Compound	Case	Method	Length of the reacting Ir–N bond in the first reactant [Å]	Ir–N Mayer bond order in the first reactant (reacting bond)	net charge on the Ir atom in reactant 1 by Hirshfeld partitioning [e]	Bond distance d(Si–H) (reactant 2, reacting bond) [Å]	Mayer bond order of the reacting Si-H bond in the second reactant	Hirshfeld charge of the reacting Si atom in the second reactant [e]
gas-phase ligand exchange Ir(Me-amd)(CO)2 + Si2H6 → IrH(CO)2 + CH3NC(CH3)N(CH3)SiH2SiH3	Me-amd: N,N'-dimethylacetamidinate	ωB97X-D3(BJ)	2.08	1.02	0.06	1.49	0.95	0.2